DFT results

formula  symmetry  functional  remark  result  experiment
hafnium monoboride  Cmcm  r²SCAN-L  -  ΔE$_f$ -0.7 eV per atom  HfB (phase not stated): formation enthalpy -47 kcal/mol (298 K)
reidite (ZrSiO4)  I41/a  GLLB-SC  -  calculated minimum direct band gap 7.574 eV  -
ZrVC  I$\bar{4}$2d  HSE06  -  volume per atom 14 Å³ per atom  -
YZnNiGe$_2$  I$\bar{4}$m2  PBEsol  without LO-TO splitting  top zone-centre optical mode 267 1/cm  -